Simulation summary

## amorphous SiO2 slab terminated with OH at an areal density of 4.1 nm⁻², etch step (*O)SiF3 + HCl(g) + NH3(g) → *OH + NH3(g) + SiClF3(g) (HCl breaking the last Si-O back bond, with NH3 as the proton's relay; once the site has reacted with 2 HF), Si center with bond distances of 1.56, 1.57 and 1.57 Å to F and 1.60 Å to O before reaction, 1.60 Å bond cleaved, 1.45 nm² simulation cell
HSE06-D3(BJ)//r²SCAN+rVV10 results
remark: r2SCAN+rVV10 missed its lab check on barriers; a barrierless path may exist; a higher saddle may lie on the way; one patch of a glass that a learned potential made; one site of one small amorphous model; the saddle covers only a later part of the step; the surface is metastable, as it has a lower form
ΔETS vs. isolated reactants: -0.41 eV

## amorphous In-Zn mixed oxide with a molar In-to-Zn ratio of 2:1, O atom (bonded to 3 In; 2.80 Å from the defect) at an O vacancy with one H 2.7 Å away (charge -1; as H on metal; the missing O was bonded to 3 In and 1 Zn; the metals nearest to the vacant site are In at 1.5 Å, In at 2.1 Å, Zn at 2.2 Å, In at 2.4 Å and In at 3.7 Å)
r²SCAN results
remark: not checked against measurements; a learned potential made the glass; it may ionize in a larger cell; metals trap two of the electrons, and in HSE06 such forms are almost never as stable as charge +1; without the cell's charged background, about 0.2 eV higher per unit of positive charge; with the core hole its sign may differ
initial-state O 1s binding energy relative to the average for oxygen in the defect-free film: -0.12 eV
O 1s BE shift (initial state only, same atom, defective minus pristine): 0.02 eV

## pseudomorphic Al0.25Ga0.75N on GaN(0001), N atom (bonded to 4 Ga at 1.91 to 1.99 Å; 2.3 Å from the defect's centre; 3.6 Å into the GaN from the interface at the N face (000-1) of GaN) at interstitial H (charge -1; 2.3 Å into the GaN from the interface at the N face (000-1) of GaN) in a stack
HSE06 results
remark: one small model of the interface; the alloy is an ordered stand-in
ground-state IAO charge of N: -0.85 e

## an O vacancy with added F near the interface of SiO2 on Si0.75Ge0.25(001) strained to Si, 0.4 Å into the amorphous SiO2 from interface 1
HISS results
remark: one site in one model; not checked against measurements
defect passivation energy with a reservoir of F2 molecules and a mid-gap Fermi level in Si0.75Ge0.25 (negative for an exothermic reaction): -3.71 eV
defect passivation reaction energy from HF evolving 1/2 H2, exothermic negative, EF at midgap of Si0.75Ge0.25: -0.67 eV

## near-interface V_O–F defect in the m-HfO2(001)/a-SiO2 stack, 0.8 Å inside the m-HfO2 layer, measured from interface 2
HSE06 results
remark: one site in one model
net spin magnetic moment in charge state -1: 0.00 Bohr magnetons
shortest interatomic distance from the F atom to a bonded neighbour, Hf, charge state -1: 2.021 angstrom
atomic charge of F in the intrinsic atomic orbital basis, charge state -1: -0.47 e

## Si-I, (Ge_Si + Au_Si) complex, charge 0, spin 3/2, about C3v symmetry, nucleus: Si with 4 Si at 2.34 to 2.36 Å, 3.87 Å from the atom with the most spin, mean of 6 alike
PBEsol on HSE06 geometries results
remark: the ground state is unsure
integrated spin magnetization in the atom's Voronoi volume: 0.042 electrons

## hexagonal La2O3 [P-3m1], Y on La's site next to interstitial H, charge -1, Cs symmetry, local vibrational mode: the highest of 4
r²SCAN results
harm. freq.: 1007 1/cm
harmonic frequency calculated in the 70-atom host supercell with one k-point: 1013 1/cm
harmonic LVM frequency ω after D-for-H substitution at the defect: 733 1/cm

## indium phosphide (InP) [F-43m], ordered alloy formed by replacing 1 out of every 8 P atoms with Bi, charge-neutral In8P7Bi cell with F-43m symmetry, sheared on the (111) plane in the [11-2] direction, remaining stresses relaxed to zero
r²SCAN results
strain perpendicular to the slip plane at a shear strain of 21%: -0.3 %
strain perpendicular to the slip plane at a shear strain of 22.8%: -0.4 %
strain perpendicular to the slip plane at a shear strain of 24.5%: -0.4 %
strain perpendicular to the slip plane at a shear strain of 26.2%: -0.6 %
strain perpendicular to the slip plane at a shear strain of 28%: -0.7 %
strain perpendicular to the slip plane at a shear strain of 31.5%: -0.8 %

## gas-phase reaction Co(triaz)2 → Co(triaz) + triaz, triaz: 1,3-diisopropyltriazenido
a collision-limit estimate on ωB97M-V//PBE0-D3(BJ) results
remark: not checked against measurements; a ground state's spin is unsure
upper-bound log10 k(p→∞) at 200 °C, with k in s⁻¹: -22.1
upper-bound log10 k(p→∞) at 300 °C, with k in s⁻¹: -14.7
upper-bound log10 k(p→∞) at 400 °C, with k in s⁻¹: -9.4

## non-crystalline Al3O3N, reaction Al-O + NH3 → Al-NH2 + H-O of one molecule with one Al-O bond, 3-bond average, typical sites
r²SCAN+rVV10 results
remark: barely checked against measurements; a learned potential made the glass; probably about 0.2 eV too low, to judge by coupled cluster on molecules; the search is unsure in glasses with a metal; at some sites the attacked bond doesn't fully break; at some sites it includes a lasting rearrangement of the glass; at some sites a higher saddle may lie on the way
energy of the activated complex relative to the free gas and the bare glass: 3.19 eV

## parallel bilayer of ZnCl2 in the CdI2 structure on PtS2, stacking AbC–BcA, site order bottom to top, uppercase = anion, coherently strained layers
optB86b-vdW results
remark: not checked against measurements
bilayer energy minus that of the AbC AbC stacking sequence: 1.47 meV per unit cell
distance from the top atomic plane of the lower layer to the bottom atomic plane of the upper layer: 3.068 angstrom
potential step (top vacuum minus bottom vacuum): 139.5 mV
interlayer C-mode frequency (rigid-layer approximation): 16.6 1/cm
rigid-layer breathing mode frequency: 33.2 1/cm

## nickel silicide (Ni2Si) [Pnma], solute Be atoms, Δμi ≤ 0 and vacancy E_f ≥ 0 as the only bounds on the rich limits, no limits from other compounds
r²SCAN results
remark: not checked against measurements
equilibrium Ea for interstitial diffusion from the ground-state site, Ni-rich: 3.98 eV
equilibrium Ea for interstitial diffusion from the ground-state site, Si-rich: 2.82 eV

## heavily selenium-doped AlN (P63mc, 6.25% of the nitrogen replaced, 3.0×10²¹ dopant atoms/cm³), periodically doped with neutral impurities, r2SCAN cell parameters from before doping, excluding SOC
r²SCAN results
remark: not checked against measurements; the structure may be peculiar to so small a cell; one dopant per cell can't show mixed charge states
number of mobile carriers per dopant in the bands of the host: 0.00

## clean β-Si3N4(10-10) surface, etch step HCl(g) → Cl (on 1 Si) + H (on 1 N) (HCl splitting its H-Cl bond, starting over Si and N), periodic slab with a lateral area of 1.32 nm²
RPBE//r²SCAN+rVV10 results
remark: not checked against measurements; a barrierless path may exist
reverse activation energy: 3.43 eV

## rocksalt MgO, Sn_Mg center, q = +2
HSE06 (partly with r²SCAN force constants) + T-matrix results
remark: not checked against measurements; the defect's scattering is probably a little low; a charged defect's resonance can depend on the cell's size
lowest frequency of resonant phonon scattering, identified from phase shifts, sharp or broad: 5.2 THz

## monoclinic HfO2 [P21/c], Ca on Hf's site next to W on Hf's site, charge -1, spin 1/2, about C1 symmetry, nucleus: O with 1 W at 1.90 Å, 1 Hf at 2.07 Å and 1 Ca at 2.38 Å, 1.9 Å from the atom with the most spin
r²SCAN on HSE06 geometries results
integrated spin magnetization in the atom's Voronoi volume: 0.057 electrons